First-principles data

| Crystal | System | Method | Remark | Result |
|---|---|---|---|---|
| O diffusion along the coincidence interface of Rh(111) with TiN(001) | matched at 16:11 surface cells, rotated by 4.3°, TiN strained by 2.4% and -0.8% | RPBE | the same calculation in r2SCAN missed its lab check; an idealized interface | migration barrier of the interstitial O (along [-101]) 1.44 eV; migration barrier of the interstitial O (along [1-21]) 1.44 eV |
| O diffusion along the Σ = 9 (221)[1-10] symmetric tilt boundary in body-centered cubic Mo | - | r²SCAN | this method missed its lab check | migration barrier of the interstitial O (along [1-10]) 1.39 eV; migration barrier of the interstitial O (along [11-4]) 1.87 eV |